Computed values

With PBEsol on HSE06 geometries, we obtain for N on O's site with added H (charge 0; 4.9 Å into the amorphous InGa3Zn2O8 from the interface; nearest its centre are Zn at 0.8 Å, O at 1.5 Å and H at 2.1 Å) in a stack of a-HfO2/a-InGa3Zn2O8 stack (remark: atoms' shifts narrowly missed their lab check; one small model of the interface; includes a wider rearrangement of the stack) an initial-state contribution to the defect-induced Zn 2p binding-energy shift of an atom 0.8 Å from the defect's center of 0.67 eV, an initial-state contribution to the defect-induced O 1s binding-energy shift of an atom 1.5 Å from the defect's center of 0.65 eV, an initial-state contribution to the defect-induced O 1s binding-energy shift of an atom 2.3 Å from the defect's center of 0.01 eV, an initial-state contribution to the defect-induced Ga 2p binding-energy shift of an atom 2.5 Å from the defect's center of -0.41 eV, an initial-state contribution to the defect-induced Ga 2p binding-energy shift of an atom 2.7 Å from the defect's center of 0.30 eV and an initial-state contribution to the defect-induced Ga 2p binding-energy shift of an atom 2.8 Å from the defect's center of -0.20 eV. Calculations on the dissociation of adsorbed CH3OH into adsorbed CH2OH and H on Cl-precovered Mo(110) (8.9 Cl atoms per nm²) (supercell area of 1.12 nm²) with rev-vdW-DF2 (remark: not checked against measurements; the layer rearranges into a higher form than its reference, and a lower one may exist) yield an energy change of the surface reaction, each species adsorbed on its own of 1.00 eV. With RPBE//rev-vdW-DF2, we obtain for adsorbed HCl on Al-terminated Al3Ta(110) carrying 9.3 pre-adsorbed C per nm² (supercell area of 1.4 nm²) (remark: the same calculation in rev-vdW-DF2 missed its lab check on clean surfaces; the surface itself rearranges; an adsorbed state may be short-lived; the layer has a lower arrangement that the search missed; the search may have missed a lower arrangement of the layer; may include a further rebuilding of the surface) a binding energy to the surface (negative if bound) of -0.04 eV and a shift in adsorption energy vs. the clean surface (positive if weaker) of 0.01 eV. With optB88-vdW//rev-vdW-DF2, we obtain for *C2H5 → *C2H4 + *H over Rh(100) (remark: the same calculation in rev-vdW-DF2 missed its lab check) a reaction barrier measured from the adsorbed reactant of 0.28 eV. With LDA on r2SCAN+rVV10 geometries, we obtain for a tetragonal BaTiO3(001) thin film (space group P4mm) with platinum (001) top and bottom electrodes shorted together (17 cation planes thick, ending in TiO2, fcc Pt strained to fit the film, abrupt single-domain model, with Sn in place of all the outermost cations at its top interface, polarized toward the top interface, reached by spontaneous reversal from the opposite polarity) (remark: the same calculation in HSE06 missed its lab check) an electron SBH at the interface on the tail side of the polarization vector of 0.31 eV, an electron Schottky barrier height with polarization pointing toward the interface of 1.26 eV, an E_F − E_V at the interface that the polarisation points away from of 1.48 eV and a p-type Schottky barrier with polarisation pointing towards the interface of 0.54 eV. With r2SCAN+rVV10 on rescaled rev-vdW-DF2 geometries, we obtain for outward H diffusion at the (100) surface of ferromagnetic Ni (H coverage 1.8 nm⁻², lowest-energy subsurface site (depth ≤ 2.15 Å) → lowest-energy adsorption site) (remark: the same calculation in rev-vdW-DF2 missed its lab check) an overall activation energy (no ZPE) of 0.35 eV. Calculations on a Zn atom (neighbours O at 2.06, 2.08, 2.10 and 2.12 Å; H at 1.72 Å; nearest metal Zn at 2.93 Å; 1.72 Å from the defect) at an O vacancy with one H 2.9 Å away (charge -1; as H on metal; the missing O was bonded to 4 Zn; the metals nearest to the vacant site are Zn at 1.5 Å, Zn at 1.6 Å, Zn at 1.8 Å, Zn at 2.3 Å and Zn at 3.2 Å) in a-In-Zn-O (cation ratio In:Zn = 1:2) with LAK ΔSCF on r2SCAN geometries (remark: not checked against measurements; a learned potential made the glass; it may ionize in a larger cell; metals trap two of the electrons, and in HSE06 such forms are almost never as stable as charge +1; without the cell's charged background, about 0.2 eV higher per unit of positive charge) yield a Zn 2p chemical shift in binding energy, referenced to the average of all Zn sites in the defect-free film of -0.36 eV. Calculations on substitutional Fe on an In site with added H near the amorphous HfO2/amorphous In2O3 interface (distance from interface 1 into the amorphous In2O3: 3.0 Å) with r2SCAN meta-GGA (remark: one site in one model; shallow levels aren't counted; includes a wider rearrangement of the stack; a more oxidized form may be more stable) yield a q(E_F = E_VBM), a-In2O3 of 4 e and a charge state of lowest formation energy at the conduction band minimum of amorphous In2O3 of 2 e. With r2SCAN meta-GGA, we obtain for wurtzite ZnO with Na on 16.7% of the cation sites and B on 16.7% of the cation sites (stress-free, one quasi-random Zn32Na8B8O48 cell, lowest unconstrained path found for polarization reversal in 48 formula units) (remark: not checked against measurements) an energy barrier to polarisation reversal, ΔE_b of 58.6 meV per formula unit. With DD-PBE0 on HSE06 geometries, we obtain for a pair made of an interstitial hydrogen atom and silicon-site phosphorus in zircon-type hafnium(IV) silicate (charge -1, spin 1/2, about C1 symmetry, nucleus: P with 1 H at 1.40 Å and 4 O at 1.69 to 1.78 Å, part of the defect and with the most spin) (remark: this charge is never the stable one) a Voronoi atomic spin population ρ of 0.444 electrons. Calculations on interstitial Pd in 2H-MoSe2 (space group P63/mmc) with DD-RSH-CAM yield a distance between Pd and its nearest neighbor Se in the 0 charge state of 2.33 Å. With LAK on r2SCAN geometries, we obtain for an O atom (bonded to 1 Ga and 2 Zn; 3.71 Å from the defect) at an O vacancy holding two H (charge 0; as two H on metals; the missing O was bonded to 2 Ga and 1 Zn; nearest metals Ga at 1.8 Å, Ga at 2.1 Å, Zn at 2.1 Å, Ga at 3.5 Å and Zn at 3.7 Å) in a-Ga-Zn-O (cation ratio Ga:Zn = 1:1) (remark: such values missed their lab check; a learned potential made the glass) an electric quadrupole coupling constant C_Q of the O-17 nucleus of 3.92 MHz. Calculations on F_S point defect in unsupported puckered 2D GeS with dielectric-dependent range-separated hybrid r2SCAN (remark: such values missed their lab check) yield a transition level ε(1+/0) measured from the VBM of 1.51 eV, a transition level ε(1+/0) measured down from the CBM of 1.95 eV and a position of the +1/0 defect transition level relative to E_vac of -4.63 eV. Calculations on the gas-phase dissociative ionization e⁻ + MoO(NMe2) → MoO + NMe2⁺ (rearranged) + 2 e⁻ with r2SCAN-D4//ωB97X-D3(BJ) (remark: not checked against measurements) yield a thermochemical threshold at 0 K of 9.49 eV. Calculations on the reaction La* + 3 F* + 3 Hdmae(g) → La vacancy + La(dmae)3(g) + 3 HF(g) (dmae = 2-dimethylaminoethoxide) at a top La atom (originally bonded to 9 F) on LaF3 (0001) (1.33 nm² supercell) with RPBE//r2SCAN+rVV10 (remark: r2SCAN+rVV10 missed its lab check on which materials etch) yield an overall reaction energy per atom removed of 4.68 eV. With r2SCAN on r2SCAN+rVV10 geometries, we obtain for a free-standing (100) slab of polar orthorhombic (Pca21) ZrO2 with 6 cation layers (c is the polar axis, 3 O exchanged for 2 N, 1× per 26 Å² on each surface) (remark: not checked against measurements; the bare film is only metastable) an energy of the substituted film plus released H2O minus that of the bare film plus consumed NH3, per 3 O replaced by 2 N of 5.350 eV. Calculations on Mo(CO)6 adsorbed on fluorinated wurtzite ZnO(10-10), with 11.9 F per nm² (coverage 0.75 per nm², intact) with r2SCAN+rVV10 (remark: not checked against measurements; the surface is metastable, as it has a lower form) yield a ΔE_ads (negative means binding) of -0.75 eV. Calculations on a surface Ti atom (bonded to 5 N, and to Cl of the adsorbate; level with the adsorbate-free surface's top heavy atom; one of 4 alike) beside intact adsorbed SnCl4 on clean TiN(100) (adsorbed at an areal density of 0.86/nm²) with r2SCAN ΔSCF on r2SCAN+rVV10 geometries (remark: its lab check passed, but had no case like this; its calibration, in a metal, may not carry over) yield an E_B(Ti 2p3/2) (E_F = 0, calibrated to one experimental line) of 455.01 eV. Calculations on an O atom (bonded to 3 Ga at 1.84 to 1.92 Å) in a-In-Ga-O (cation ratio In:Ga = 1:2) (non-defective cell, melt-quench realization 3) with LAK on r2SCAN geometries (remark: such values missed their lab check; a learned potential made the glass) yield an electric quadrupole coupling constant C_Q of the O-17 nucleus of 6.68 MHz. With r2SCAN molecular dynamics, we obtain for one impact of a neutral 50 eV Ar atom on unhydroxylated α-quartz SiO2(0001) terminated by siloxane bridges (incident along the normal, aimed at a point 0.1 Å from the highest Si atom, on a line that passes 1.57 Å from O at the top and 1.51 Å from O 0.1 Å below the top, slab at 0 K) (remark: not checked against measurements; one trajectory, not a mean) a kinetic energy retained by the reflected argon of 2.58 eV, a fraction of incident energy retained by the reflected Ar of 5.2 %, an Ar reflection angle (from the surface normal) of 23 degrees and a scattering angle θ of reflected argon (from the direction of incidence) of 157 degrees. Calculations on a short-circuited Ta(110)/Hf0.5Zr0.5O2(001)/Ta(110) capacitor with a polar Pca2_1 film (8 cation planes thick, ordered alloy, bcc Ta strained to fit the film, abrupt single-domain model, polarization counted from cubic fluorite, polarized from bottom to top, with one O moved from the film's outermost layer into the electrode at the top interface, one per 79 Å², neutral cell, planes counted from the interface that the polarization points away from) with r2SCAN+rVV10 (remark: not checked against measurements) yield a layer-averaged cation Bader charge (cation layer 1) of 2.37 e, a layer-averaged cation Bader charge (cation layer 2) of 2.67 e, a layer-averaged cation Bader charge (cation layer 3) of 2.67 e, a layer-averaged cation Bader charge (cation layer 4) of 2.67 e, a layer-averaged cation Bader charge (cation layer 5) of 2.67 e and a layer-averaged cation Bader charge (cation layer 6) of 2.67 e. With ωB97M-V//ωB97X-D3(BJ), we obtain for the gas-phase insertion pathway from CuI + SiCl2 to Cu(SiCl2I) (remark: this method missed its lab check on transition metals' reaction enthalpies) a ΔH_rxn at 298 K of -113.8 kJ/mol, a reaction Gibbs energy Δ_rG at 100 °C and 1 bar of -57.4 kJ/mol, a reaction Gibbs energy Δ_rG at 200 °C and 1 bar of -41.6 kJ/mol, a reaction Gibbs energy Δ_rG at 300 °C and 1 bar of -26.0 kJ/mol and a reaction Gibbs energy Δ_rG at 400 °C and 1 bar of -10.4 kJ/mol. With PBEsol on HSE06 geometries, we obtain for aluminum-site beryllium in alpha-aluminum(III) oxide (space group R-3c, No. 167) (charge 0, spin 1/2, about C1 symmetry, nucleus: Al with 6 O at 1.86 to 2.00 Å, 2.0 Å from the atom with the most spin) (remark: the isotropic part lacks core polarization) an isotropic hyperfine parameter a for ²⁷Al of -11.2 MHz and a ²⁷Al anisotropic hyperfine constant b (A∥ = a + 2b) of 0.47 MHz. With r2SCAN with semicore states, we obtain for an O atom (bonded to 2 In and 2 Zn at 2.00 to 2.26 Å) in a-In-Zn-O (cation ratio In:Zn = 5:1) (non-defective cell, melt-quench realization 4) (remark: such values missed their lab check; a learned potential made the glass) an electric quadrupole coupling constant C_Q of the O-17 nucleus of -1.77 MHz. Calculations on initially bare β-Si3N4(10-10), after adsorbing 1.5 HBr per nm² (1.32 nm² cell) with r2SCAN+rVV10 (remark: a rebuilt layer, which a real surface needn't reach) yield an average Bader charge on added Br atoms coordinated to 1 Si of -0.73 e and a d_Br-Si (avg.), added Br bound to 1 Si of 2.208 Å. With transition-state theory with Eckart tunneling on PBE0-D3(BJ)//ωB97X-D3(BJ), we obtain for the gas-phase protolysis WO2ClI + HI → WO2I2 + HCl (remark: the same calculation in ωB97M-V missed its lab check on rates) a log10 of the high-pressure-limit rate constant (cm³ molecule⁻¹ s⁻¹) at 100 °C of -20.9, a log10 of the high-pressure-limit rate constant (cm³ molecule⁻¹ s⁻¹) at 200 °C of -19.4, a log10 of the high-pressure-limit rate constant (cm³ molecule⁻¹ s⁻¹) at 300 °C of -18.4 and a log10 of the high-pressure-limit rate constant (cm³ molecule⁻¹ s⁻¹) at 400 °C of -17.6. With RPBE, we obtain for Ru replacing Sc at the coincidence interface of Al3Sc(111) with O-terminated α-quartz SiO2(0001) (A = 0.87 nm² per solute, coincidence lattice of 3:4 surface meshes, azimuthal rotation 30°, SiO2 strained by 1.7% and 1.7%) (remark: not checked against measurements; an idealized interface, with no sites tried inside the SiO2; the partner has distorted; a lower structure may exist; the solute relaxes over 1 Å off that site) a lowest segregation energy, referenced to a substitutional site in bulk Al3Sc (negative values favour segregation) of -0.75 eV. With r2SCAN+rVV10, we obtain for Al0.67Sc0.33N (wurtzite), Ca content 4.17% and Hf content 4.17% of cation sites (zero external stress, single Al28Sc16Hf2Ca2N48 SQS cell, concerted ferroelectric switching via layered hexagonal geometry) an average relative displacement of anions and cations on polarization reversal of 1.009 Å and an anion effective charge Z_eff averaged over its displacement of -3.05 e. With r2SCAN+rVV10, we obtain for a C atom (bonded to 3 H and Si) of intact adsorbed SiMe3Cl on AlN(0001), with three F for every four top Al atoms (coverage 1.00 per nm²) (remark: the slab has an unscreened polarization field; at best metastable, as a reacted form is lower; a bond of the surface opens) a r(C-H) of 1.09 Å, a r(C-Si) of 1.84 Å and a z − z(top heavy atom of the adsorbate-free surface) of 3.1 Å. With r2SCAN meta-GGA, we obtain for an oxygen vacancy close to the interface between SiO2 and the polar faces of 4H-SiC (model 3) (0.6 Å into the amorphous SiO2 from interface 2, the C face, (000-1), of 4H-SiC against SiO2, total charge 0, reaction: Si-C + HF → Si-F + H-C) (remark: one path at one site in one model; may include a change elsewhere in the stack; not checked against measurements) a forward activation energy of 2.50 eV, an activation energy for the reverse reaction, E_a,r of 3.33 eV and an energy difference between final and initial states, E_f − E_i of -0.83 eV. With ωB97X-D3(BJ), we obtain for the gas-phase formation of Sn(CH3)3I and CH4 from Sn(CH3)4 and HI by protonolysis an activation entropy at 298 K and 1 bar relative to the separated reactants on the singlet surface of -132.9 J/(mol K) and a zero-point energy correction to the activation enthalpy from separated reactants (singlet pathway) of 2.5 kJ/mol. Calculations on an O atom (bonded to 3 Ga; 3.23 Å from the defect) at interstitial H (charge -1; as H on metal; nearest metals Ga at 1.7 Å, Ga at 1.8 Å, Ga at 2.8 Å, Ga at 3.0 Å and Ga at 3.6 Å) in a-Ga-Zn-O (cation ratio Ga:Zn = 5:1) with r2SCAN meta-GGA (remark: such values missed their lab check; a learned potential made the glass; usually not the lowest form at this charge; includes a lasting rearrangement of the glass) yield an electric quadrupole coupling constant C_Q of the O-17 nucleus of 4.84 MHz and a η_Q of 0.47.